First-principles data

Compound, Space group, Case, Functional, Remark, Result
tetragonal perovskite BaTiO3, -, Zr atom occupying a Ba lattice site, HSE06 hybrid DFT, the perfect host is probably unstable at 0 K, "nearest-neighbour distance d_NN of Zr (neighbour: O), charge +2 2.03 Å; displacement of Zr from the lattice site in charge state +2 0.85 Å; nearest-neighbour distance d_NN of Zr (neighbour: O), charge +1 2.00 Å; displacement of Zr from the lattice site in charge state +1 0.84 Å"
α-Al2O3, R-3c, Zr on Al's site, r2SCAN meta-GGA, -, "nearest-neighbour distance d_NN of Zr (neighbour: O), charge 0 1.99 Å; displacement of Zr from the lattice site in charge state 0 0.18 Å; nearest-neighbour distance d_NN of Zr (neighbour: O), charge -1 2.09 Å; displacement of Zr from the lattice site in charge state -1 0.17 Å"
ferroelectric LiTaO3, -, Zr atom occupying a Ta lattice site, DD-RSH-CAM, -, "nearest-neighbour distance d_NN of Zr (neighbour: O), charge +3 1.92 Å; displacement of Zr from the lattice site in charge state +3 0.34 Å; nearest-neighbour distance d_NN of Zr (neighbour: O), charge -1 2.01 Å; displacement of Zr from the lattice site in charge state -1 0.01 Å"
YAG (Y3Al5O12), -, "Zr atom occupying an Al lattice site, at the 16a Wyckoff position with 6 O nearest neighbours, average distance 1.92 Å", HSE06 hybrid DFT, -, "nearest-neighbour distance d_NN of Zr (neighbour: O), charge +1 2.06 Å; displacement of Zr from the lattice site in charge state +1 0.00 Å; nearest-neighbour distance d_NN of Zr (neighbour: O), charge 0 2.05 Å; displacement of Zr from the lattice site in charge state 0 0.10 Å; nearest-neighbour distance d_NN of Zr (neighbour: O), charge -1 2.04 Å; displacement of Zr from the lattice site in charge state -1 0.20 Å"